tetragonal CrNW in P4/nmm, #129, ε_[110] = +2%, uniaxial
functional: GGA-PBE
strain averaged over the two transverse directions: -0.454 %

trigonal CrMo3S4Se4 in P3m1, #156, ε_[11-20] = -0.8%, uniaxial
functional: rVV10
strain averaged over the two transverse directions: 0.178 %

Ta2MoCo9 in R-3m, +1.6% uniaxial strain along [0001]
functional: GGA-PBEsol
strain averaged over the two transverse directions: -0.358 %

trigonal NbS3SeW in P3m1, #156, ε_[11-20] = -2%, uniaxial
functional: PBE+D3(BJ)
strain averaged over the two transverse directions: 0.333 %

hexagonal Ga5Lu3Ni in P-62m, #189, ε_[0001] = -1%, uniaxial
functional: GGA-PBE
strain averaged over the two transverse directions: 0.246 %

hexagonal AsTi in P6_3/mmc, #194, ε_[1-100] = -0.5%, uniaxial
functional: GGA-PBE
strain averaged over the two transverse directions: 0.145 %

trigonal S4TiZr in P3m1, #156, ε_[11-20] = -0.75%, uniaxial
functional: PBE+D3(BJ)
strain averaged over the two transverse directions: 0.141 %

trigonal H3Li2Na in P-3m1, #164, ε_[11-20] = +1%, uniaxial
functional: GGA-PBEsol
strain averaged over the two transverse directions: -0.129 %

trigonal CHf3N2 in P-3m1, #164, ε_[0001] = +1%, uniaxial
functional: DFT-LDA
strain averaged over the two transverse directions: -0.264 %

trigonal Al4S2SeTe in P3m1, #156, ε_[1-100] = +0.75%, uniaxial
functional: PBE+D3(BJ)
strain averaged over the two transverse directions: -0.168 %

trigonal AlN6Sc2Y3 in P3m1, #156, ε_[11-20] = -1.2%, uniaxial
functional: GGA-PBE
strain averaged over the two transverse directions: 0.317 %

In2Ga2SSe3 in P3m1, +0.5% uniaxial strain along [1-100]
functional: PBE+D3(BJ)
strain averaged over the two transverse directions: -0.130 %